[r2SCAN-D4//ωB97X-D3(BJ)] homogeneous gas-phase protolytic reaction between ZrF3I and HI producing ZrF2I2 and HF (remark: the same calculation in ωB97M-V missed its lab check on activation energies; the saddle lies below the separated products): enthalpy of activation at 298 K (singlet pathway, from separated reactants) = 21.6 kJ/mol
[r2SCAN+rVV10] hydroxyl-terminated α-Al2O3(0001) (15.3 μ-OH/nm²), loss peak (mostly the O-H stretch of OH bonded to two Al; the higher in wavenumber of 2 such) in the infrared difference spectrum (after less before, reacting groups only, field normal to the surface, 20 cm-1 line width) of the step O-H* + HfBr4 → O-HfBr3* + HBr, in-plane cell area of 1.4 nm² (remark: not checked against measurements; the product may have lower forms): magnitude of the negative IR difference peak per cell, as the intensity of one line of equal height = 25 km/mol
[rev-vdW-DF2] hexagonal La2O3, clean (0001) surface, ordered monolayer of the phosphonic acid C6H7O3P (R-PO(OH)2 → RPO3H* + H*, R = phenyl, H* on a surface anion), 2.99 molecules/nm², 2 per cell (remark: protons moved, so the layer isn't quite the equation's product; includes a rearrangement of the surface): average number of bonds anchoring the adsorbate to the surface = 7 per molecule, mean bond length between adsorbate O and surface La = 2.71 Å
[transition-state theory with Eckart tunneling on ωB97M-V//ωB97X-D3(BJ)] the gas-phase protolysis RhCl(CO)2 + CH3CH2OH → Rh(CH3CH2O)(CO)2 + HCl (remark: this method missed its lab check on rates): high-pressure-limit log₁₀(reaction efficiency per collision) at 100 °C = -10.7, high-pressure-limit log₁₀(reaction efficiency per collision) at 200 °C = -9.7, high-pressure-limit log₁₀(reaction efficiency per collision) at 300 °C = -9.1, high-pressure-limit log₁₀(reaction efficiency per collision) at 400 °C = -8.6
[DD-PBE0 on HSE06 geometries] 4H-silicon carbide, silicon-oxygen pair (Si_C–O_C), 4H polytype, charge +1, spin 1/2, on the hexagonal site of C and the quasi-cubic site of C, about Cs symmetry, nucleus: Si with 4 C at 1.85 to 1.88 Å, 2.93 Å from the atom with the most spin, mean of 2 alike (remark: this charge is never the stable one): site spin magnetisation (Voronoi-cell integration) = 0.022 electrons
[optB88-vdW//rev-vdW-DF2] O2 on (211)-oriented rhodium with a preadsorbed MeCp density of 1.7 × 10¹⁴ cm⁻², in-plane cell area 1.78 nm² (remark: the same calculation in rev-vdW-DF2 missed its lab check on clean surfaces; the layer rearranges into a lower form than its reference; it may split as it lands): ΔE_ads (negative for stable adsorption) = -2.42 eV
[HSE06] single oxygen vacancy near the interface between (100)-oriented orthorhombic HfO2 and the amorphous SiO2 beneath it, distance into orthorhombic HfO2 from interface 2: 5.7 Å, site with 3 Hf bonds (remark: one site in one model; a metastable level; this method missed its lab check): ε(-1/-2) − E_VBM, a-SiO2 = 5.68 eV, depth of the (-1/-2) defect level below the conduction band edge of amorphous SiO2 = 1.79 eV
[ωB97M-V/SMD//B3LYP-D4] aqueous cleavage of the Ge-Ge bond of Ge(OGeH3)3-GeH3 (a cluster model of germanium under its native oxide) by F⁻, 3 extra explicit H2O, [etchant] = 1 M, associative pathway (remark: this method missed its lab check; no saddle was found, so a constrained structure stands in for it): electronic energy of TS2 (Ge–Ge bond cleavage) relative to separated reactants = 57.8 kJ/mol
[transition-state theory with Eckart tunneling on PBE0-D3(BJ)//ωB97X-D3(BJ)] homogeneous gas-phase protolytic reaction between Ti(OH)Cl3 and H2O producing Ti(OH)2Cl2 and HCl (remark: the same calculation in ωB97M-V missed its lab check on rates): log10(k_∞/cm³ molecule⁻¹ s⁻¹) at 100 °C = -18.7, log10(k_∞/cm³ molecule⁻¹ s⁻¹) at 200 °C = -17.7, log10(k_∞/cm³ molecule⁻¹ s⁻¹) at 300 °C = -17.0, log10(k_∞/cm³ molecule⁻¹ s⁻¹) at 400 °C = -16.5
[PBE0-D3(BJ) on r2SCAN+rVV10 geometries] glassy CaMgSi2O6, reaction Mg-O + NH3 → Mg-NH2 + H-O of one molecule with one Mg-O bond, bond length 1.96 Å (representative site), attacked Mg bonded to 4 O, leaving O bonded to 1 Si, 1 Mg and 1 Ca, angles to the bond 104° and 127° (remark: the same calculation in r2SCAN+rVV10 missed its lab check on reaction energies; a learned potential made the glass; other bonds change too; the search is unsure in glasses with a metal; the attacked bond doesn't fully break): overall reaction energy from the free gas molecule and guest-free glass to the product (negative if downhill) = 1.46 eV
[rev-vdW-DF2] elimination of one (CH3)3CN ligand from surface-bound Mo((CH3)3CN)2(N(CH3)2)2, leaving Mo((CH3)3CN)(N(CH3)2)2* and (CH3)3CN* on Mo(321) with a 5.4 Al/nm² precoverage, in-plane cell area 1.67 nm² (remark: this method missed its lab check on clean surfaces' barriers; the clean surface's value is doubtful): difference in gas-referenced transition-state energy between the covered and clean surfaces (covered − clean) = 1.68 eV
[r2SCAN+rVV10] single S atom adsorbed on the pristine β-Si3N4(0001) surface (remark: not checked against measurements; the adatom is metastable, as it's lower once it enters or rearranges the surface; the surface is metastable, as it has a lower form): ΔE_ads from the free atom (negative = exothermic) = -3.749 eV
[HISS] rutile tin dioxide, gold substituting for tin (Au_Sn), spin-polarized, total moment 1 μB at charge state 0 and 2 μB at charge state -1 (remark: the spin is unsure; such values missed their lab check): spectral width of the emission at T = 0 K (h⁺ capture, initial q = -1) = 0.51 eV
[r²SCAN] diffusion of the O interstitial or interstitialcy along the (10-12) twin boundary in WC-type TaN (remark: not checked against measurements): migration activation energy E_a,m parallel to [1-210] = 1.39 eV, migration activation energy E_a,m parallel to [10-1-1] = 4.19 eV, minimum migration barrier over directions, relative to the bulk value = -2.86 eV, migration barrier in the easiest direction minus the bulk's, plus the segregation energy = -6.17 eV
[harmonic transition-state theory on RPBE//rev-vdW-DF2] surface reaction CH3CH(CH3)OH* → CH3C(CH3)OH* + H* on the (111) face of iridium at an initial methylcyclopentadienyl (MeCp) coverage of 1.9 nm⁻², in-plane cell area 1.61 nm² (remark: may be too fast, as any rise to the separated fragments isn't counted; the reactant is unbound in this method, so this means little): lg(k_fwd/s⁻¹) at 200 °C = 1.6, lg(k_fwd/s⁻¹) at 300 °C = 3.5, lg(k_fwd/s⁻¹) at 400 °C = 4.8
[PBEsol on r2SCAN+rVV10 geometries] m-ZrO2 (111) slab in vacuum (P21/c, 6 cation layers), 2 substitutional Al (Zr site, second cation layer) and 1 V_O per 49 Å² supercell, clean slab (remark: not checked against measurements): solution energy relative to corundum and monoclinic ZrO2 = 1.062 eV per Al, dopant-induced shift in the vacuum-level step ΔE_vac (dopant side minus far side) = -0.15 eV
[r2SCAN+rVV10] a-InGaZnO4 with 6.9 surface OH sites per nm², band of the Al-O stretch of OH bonded to Al and In (mixed with the symmetric Al-C stretch of CH3 bonded to Al; 2 modes per cell) at the reacting site after the step O-H* + AlMe3 → O-AlMe2* + CH4, in-plane cell area of 1.2 nm² (remark: such values missed their lab check in r2SCAN+rVV10; one small patch, and a learned potential made the glass; the product may have lower forms): intensity-weighted mean harmonic frequency = 524 1/cm, harmonic frequency of the deuterated isotopologue (D replacing H) = 495 1/cm
[r²SCAN] wurtzite gallium nitride, boron-boron pair (B_Ga–B_Ga), charge +1, C1 symmetry, local vibrational mode: the 8th highest of 13 found about its light atoms, in a phonon gap (remark: its lab check passed, but had no case like this; further local modes may be missing): harmonic frequency shift Δω of the defect with a ¹⁰B–¹⁰B pair relative to ¹¹B–¹¹B = 4.2 1/cm
[ωB97M-V/SMD//B3LYP-D4 with 12 explicit outer waters] Au(NH2OH)(H2O)+ + NH2OH = Au(NH2OH)2+ + H2O (aqueous), ligand, in any protonation state: hydroxylamine (remark: this method missed its lab check; the method's mean absolute error on like measurements is 2.5 log units): log₁₀ K_bind (25 °C) = 7.0, standard Gibbs energy of reaction (Δ_rG°) at 25 °C = -39.8 kJ/mol
[RPBE//r2SCAN+rVV10] fluorinated monoclinic HfO2(-111), with 18.3 F per nm², reaction Hf* + 4 F* + 3 H2(g) → Hf vacancy + HfH3F(g) + 3 HF(g) at a top Hf atom (originally bonded to 6 F; already out on the surface, 6.3 Å from its lattice site), in a rebuilt form of the surface, 1.31 nm² cell (remark: r2SCAN+rVV10 missed its lab check on which materials etch; the surface has many rebuilt forms, and lower ones may exist; the surface is metastable, as it has a lower form): net reaction energy per atom removed = 7.39 eV
[LAK on r2SCAN geometries] amorphous InGaZnO_x (In/Ga/Zn molar ratio 1/2/1), Ga atom (bonded to 4 O; to 5 O without the defect; 2.51 Å from the defect) at an O vacancy holding one H (charge +1; as H on metal; the missing O was bonded to 2 In, 1 Ga and 1 Zn; nearest metals Zn at 2.0 Å, In at 2.2 Å, In at 2.3 Å, Ga at 2.5 Å and In at 3.3 Å) (remark: such values missed their lab check; a learned potential made the glass): ⁷¹Ga quadrupolar coupling constant C_Q = 12.5 MHz
[ωB97M-V/C-PCM//B3LYP-D4] aqueous cleavage of the Ge-O bond of Ge(OH)3-OSiH3 (a cluster model of SiGe's oxide) by oxalic acid, 3 extra explicit H2O, [etchant] = 1 M, associative pathway (remark: this method missed its lab check; in ωB97M-V/SMD it lies below a neighboring minimum, so is no barrier from that side): Gibbs free energy of the fourth transition state (H transfer) relative to the separated reactants at 25 °C = 14.1 kJ/mol, relative free energy of the H-transfer TS6 with respect to the isolated reactants at 25 °C = 35.0 kJ/mol
[r²SCAN] wurtzite-type Al0.67Sc0.33N with calcium substituted on 2.08% and titanium on 2.08% of the cation sites, unstressed, one Al30Sc16TiCaN48 SQS, uniform polarity inversion across the flat-layer hexagonal state (remark: not checked against measurements): polarization reversal barrier = 85.1 meV per formula unit, E_reversed − E_initial (dopants fixed in place) = 9.3 meV per formula unit, P_s = ΔP/2 along the c axis = 108.8 μC/cm²
[r²SCAN] near-interface N_O with added F in a-SiO2/a-InGaZnO4 (model 2), in the amorphous InGaZnO4, 1.5 Å away from interface 1 (remark: one site in one model; includes a wider rearrangement of the stack; an unsure charge correction; its depth differs with its charge; not checked against measurements): energy released on binding a free F atom, with the Fermi level at the valence-band maximum of amorphous InGaZnO4 = 3.21 eV, E_b(F) at E_F = midgap of a-InGaZnO4 (vs. free F atom, E_b > 0 means bound) = 3.96 eV
[harmonic transition-state theory on optB88-vdW//rev-vdW-DF2] surface reaction SiH2I2* → SiH2I* + I* on the silicon-terminated (111) face of C54-phase TiSi2 at an initial CH3 coverage of 10.3 per nm², in-plane cell area 1.36 nm² (remark: the same calculation in rev-vdW-DF2 missed its lab check on clean surfaces' barriers; the layer has a lower arrangement that the search missed; the surface itself rearranges; counts from the reactant's rearranged layer; may include a further rebuilding of the surface; the barrier may be too low, as DFT didn't follow the whole path): log10(reaction probability per collision from the gas) at 300 °C, site blocking by the layer ignored = -13.2
[CCSD(T)//ωB97X-D3(BJ)] vapor-phase protolysis InCp + CH3OH → In(CH3O) + C5H6: ΔH_r(T = 298 K) = 76.8 kJ/mol
[HSE06] SiO2 on pseudomorphic Si0.75Ge0.25(001) with the in-plane lattice constant of Si, Si dangling bond (backed by two Si and one Ge, a centre of the Pb family) with added S near the interface, at a depth of 0.9 Å in the Si0.75Ge0.25 from interface 1 (remark: one site in one model; this method missed its lab check): Fermi contact coupling of 33S at the atom carrying the most spin, charge state 0 = 3.0 MHz
[rev-vdW-DF2] SiH2Cl/NbSi2(10-12) (Si termination, CH3 precoverage 7.8 nm⁻²), in-plane cell area 1.53 nm² (remark: the surface itself rearranges; the layer rearranges into a higher form than its reference, and a lower one may exist; may include a further rebuilding of the surface): nearest surface Nb distance from adsorbate Si = 2.62 Å, shortest adsorbate-surface Si-Si bond length = 2.73 Å, nearest surface Nb distance from adsorbate H = 1.88 Å, largest Si-H bond length inside the adsorbate = 1.70 Å, intra-adsorbate Si–Cl bond length = 2.17 Å
[HSE06//r2SCAN+rVV10] I/Si(111), coverage 7.8 I nm⁻², adsorbed on the clean 2×2 adatom/rest-atom reconstruction, removal of one surface atom as SiI2(g), surface area of 1.53 nm² per cell (remark: not checked against measurements; a rebuilt layer, which a real surface needn't reach; an upper bound): energy cost of removal at the easiest site found, with any ligands abstracted from the surface = 1.57 eV
[r2SCAN molecular dynamics] α-cristobalite SiO2(101) with 4.9 single silanols per nm², after adding 4.9 HCl per nm², one impact of a neutral 25 eV Ar atom, incident along the normal, on a line that passes 1.69 Å from H 0.7 Å above the top and 1.79 Å from O at the top, slab at 0 K, depths below the host's highest atom, negative above it (remark: one trajectory, not a mean): nearest-neighbor distance d_NN of the projectile at 1.2 fs = 3.70 Å, nearest-neighbor distance d_NN of the projectile at 7.1 fs = 3.28 Å, nearest-neighbor distance d_NN of the projectile at 13 fs = 2.96 Å, nearest-neighbor distance d_NN of the projectile at 18.9 fs = 2.75 Å, nearest-neighbor distance d_NN of the projectile at 24.9 fs = 2.32 Å, nearest-neighbor distance d_NN of the projectile at 30.9 fs = 2.04 Å
[r2SCAN+rVV10] uncovered (110) face of copper, surface Cu atom (bonded to H and 7 Cu; level with the adsorbate-free surface's top heavy atom; one of 2 alike) beside the adsorbed product of the step H2O → OH* + H* (H2O dissociates at a bond to H), surface coverage 0.93 nm⁻² (remark: the product may have lower forms): internuclear distance of the copper-hydrogen bond = 1.64 Å, minimum Cu–Cu bond length = 2.46 Å, Cu-Cu bond length (max) = 2.54 Å
[binary-encounter-Bethe (BEB) theory on G0W0 levels//ωB97X-D3(BJ)] gaseous Sb(SiMe3), name: (trimethylsilyl)antimony (remark: not checked against measurements): Maxwellian-averaged ionization rate coefficient at an electron temperature of 2 eV = 1.2e-15 m³/s, Maxwellian-averaged ionization rate coefficient at an electron temperature of 3 eV = 7.2e-15 m³/s, Maxwellian-averaged ionization rate coefficient at an electron temperature of 5 eV = 3.7e-14 m³/s, Maxwellian-averaged ionization rate coefficient at an electron temperature of 10 eV = 1.6e-13 m³/s